Computed values

Crystal  Space group  Case  Functional  Remark  Result
delta-hafnium(III) nitride  -  (001) slab, film 13.6 angstroms in thickness  PBEsol  -  mean NN distance 2.195 Å; vertical distance between the film's topmost and bottommost nuclei 11.37 Å; shortest interatomic distance 2.106 Å
WC-type molybdenum monocarbide  -  (11-20) slab, film 5.8 angstroms in thickness  PBEsol  -  mean NN distance 2.077 Å; vertical distance between the film's topmost and bottommost nuclei 4.125 Å; shortest interatomic distance 2.017 Å
HfPt2SSe5  Cm, No. 8  nanosheet, 2 ML  PBE+D3(BJ)  -  mean NN distance 2.514 Å
Al4GaSb5  Imm2, No. 44  (100) slab, film 8.7 angstroms in thickness  r2SCAN  -  mean NN distance 2.656 Å; vertical distance between the film's topmost and bottommost nuclei 7.129 Å; shortest interatomic distance 2.632 Å
Bi2Sb4Se4Te5  -  nanosheet  r2SCAN  -  mean NN distance 2.895 Å; vertical height h between the lowest and highest atoms 7.576 Å; lattice parameter a 4.221 Å; lattice parameter b 21.96 Å; average distance from Te to its 3 nearest neighbors 3.052 Å; average distance from Se to its 3 nearest neighbors 2.898 Å
C5Mo6  C2/m, No. 12  (110) slab, film 8.8 angstroms in thickness  PBEsol  -  mean NN distance 2.004 Å; vertical distance between the film's topmost and bottommost nuclei 7.422 Å; shortest interatomic distance 1.943 Å
Al4CuRu  P4/mmm, No. 123  (101) slab, film 13.4 angstroms in thickness  PBEsol  -  mean NN distance 2.470 Å; vertical distance between the film's topmost and bottommost nuclei 11.36 Å; shortest interatomic distance 2.407 Å
magnesium telluride  -  film with its surfaces parallel to the (110) planes, approx. thickness 12 Å, S instead of the outermost Te  PBEsol  -  mean NN distance 2.676 Å; vertical height h between the lowest and highest atoms 10.17 Å; separation between a replacement atom and the closest atom in the rest of the thin film 2.489 Å
corundum-type indium sulphide  -  (0001) slab, film 5.9 angstroms in thickness  PBEsol  -  mean NN distance 2.447 Å; vertical distance between the film's topmost and bottommost nuclei 3.186 Å; shortest interatomic distance 2.402 Å
pyrite-type zinc diselenide  Pa-3, No. 205  (110) slab, film 9.0 angstroms in thickness  PBE  -  mean NN distance 2.449 Å; vertical distance between the film's topmost and bottommost nuclei 8.930 Å; shortest interatomic distance 2.385 Å
S3SeW2  Pmn21, No. 31  nanosheet, 1L nanosheet  PBE+D3(BJ)  -  mean NN distance 2.429 Å; vertical height h between the lowest and highest atoms 3.311 Å; lattice parameter a 3.189 Å; lattice parameter b 5.517 Å
CuPt-ordered AlInP2  -  (11-20) slab, film 6.1 angstroms in thickness  PBE  -  mean NN distance 2.404 Å; vertical distance between the film's topmost and bottommost nuclei 4.655 Å; shortest interatomic distance 2.340 Å
CaF2-type platinum dialuminide  -  (110) slab, film 12.5 angstroms in thickness  PBEsol  -  mean NN distance 2.523 Å; vertical distance between the film's topmost and bottommost nuclei 10.31 Å; shortest interatomic distance 2.508 Å
BiCu2Sn  P-6m2, No. 187  (11-20) slab, film 8.5 angstroms in thickness  PBEsol  -  mean NN distance 2.596 Å; vertical distance between the film's topmost and bottommost nuclei 6.458 Å; shortest interatomic distance 2.488 Å
Co4Pd3  C2/m, No. 12  (100) slab, film 10.4 angstroms in thickness  PBEsol  -  mean NN distance 2.460 Å; vertical distance between the film's topmost and bottommost nuclei 9.905 Å; shortest interatomic distance 2.372 Å
Mg3O4Zn  C2/m, No. 12  (010) slab, film 7.6 angstroms in thickness  PBE  -  mean NN distance 2.047 Å; vertical distance between the film's topmost and bottommost nuclei 6.005 Å; shortest interatomic distance 1.987 Å
CNNb2  P3m1, No. 156  (11-20) slab, film 6.5 angstroms in thickness  PBEsol  -  mean NN distance 1.979 Å; vertical distance between the film's topmost and bottommost nuclei 4.949 Å; shortest interatomic distance 1.938 Å
CoGeNiSi  Pmc21, No. 26  (010) slab, film 5.9 angstroms in thickness  PBE  -  mean NN distance 2.268 Å; vertical distance between the film's topmost and bottommost nuclei 4.546 Å; shortest interatomic distance 2.233 Å
palladium diselenide  Pa-3, No. 205  (111) slab, film 7.2 angstroms in thickness  PBE  -  mean NN distance 2.519 Å; vertical distance between the film's topmost and bottommost nuclei 5.688 Å; shortest interatomic distance 2.496 Å
Na2NbO6Ta  R-3, No. 148  (11-20) slab, film 8.3 angstroms in thickness  PBE  -  mean NN distance 2.001 Å; vertical distance between the film's topmost and bottommost nuclei 7.661 Å; shortest interatomic distance 1.788 Å
hafnium monosilicide  P63/mmc, No. 194  (11-20) slab, film 7.5 angstroms in thickness  PBE  -  mean NN distance 2.647 Å; vertical distance between the film's topmost and bottommost nuclei 5.712 Å; shortest interatomic distance 2.628 Å
TiMo3N2  Imm2  (010) surface, 6.3 Å film  r2SCAN  -  mean NN distance 2.055 Å; vertical distance between the film's topmost and bottommost nuclei 4.543 Å; shortest interatomic distance 2.002 Å
HfTaN2  P-6m2  (11-20) surface, 9.0 Å film  LDA  -  mean NN distance 2.114 Å; vertical distance between the film's topmost and bottommost nuclei 7.515 Å; shortest interatomic distance 2.001 Å
AlBNP  Cm, No. 8  (010) slab, film 7.7 angstroms in thickness  PBEsol  -  mean NN distance 1.737 Å; vertical distance between the film's topmost and bottommost nuclei 7.285 Å; shortest interatomic distance 1.421 Å
GaSn  I-4m2, No. 119  (100) slab, film 11.1 angstroms in thickness  PBE  -  mean NN distance 2.857 Å; vertical distance between the film's topmost and bottommost nuclei 8.473 Å; shortest interatomic distance 2.851 Å
CdS4SeZn4  R3m, No. 160  (11-20) slab, film 3.9 angstroms in thickness  PBE  -  mean NN distance 2.304 Å; vertical distance between the film's topmost and bottommost nuclei 2.918 Å; shortest interatomic distance 2.263 Å
Ni2Pt  Immm, No. 71  (100) slab, film 6.7 angstroms in thickness  PBE  -  mean NN distance 2.492 Å; vertical distance between the film's topmost and bottommost nuclei 5.201 Å; shortest interatomic distance 2.461 Å
LiAg  I41/amd  (001) surface, 4.5 Å film  PBE  -  mean NN distance 2.805 Å; vertical distance between the film's topmost and bottommost nuclei 3.272 Å; shortest interatomic distance 2.769 Å
K4ZnP2  R-3m  (11-20) surface, 14.2 Å film  PBE  -  mean NN distance 2.799 Å; vertical distance between the film's topmost and bottommost nuclei 11.40 Å; shortest interatomic distance 2.220 Å
Se  Pbam  -  PBEsol  doubtful: differences from other cells or methods may come from unequal k-meshes, smearings or other settings  mean NN distance 2.511 Å; shortest interatomic distance 2.511 Å
Th2S3-type dititanium trioxide  Pnma, No. 62  (100) slab, film 11.7 angstroms in thickness  PBEsol  -  mean NN distance 1.980 Å; vertical distance between the film's topmost and bottommost nuclei 11.87 Å; shortest interatomic distance 1.840 Å
Al5As3P2  I-4m2, No. 119  (100) slab, film 4.0 angstroms in thickness  r2SCAN  -  mean NN distance 2.336 Å; vertical distance between the film's topmost and bottommost nuclei 2.926 Å; shortest interatomic distance 2.277 Å